Computed values

## monoclinic HfO₂, Au at an interstitial site, total magnetization (μB): 0 for q = +3, 1 for q = +2
HISS results
remark: one charge is never the lowest (negative U); this method missed its lab check
(2+/3+) triple donor level above the valence band: 2.72 eV
(2+/3+) triple donor level below the conduction band: 3.86 eV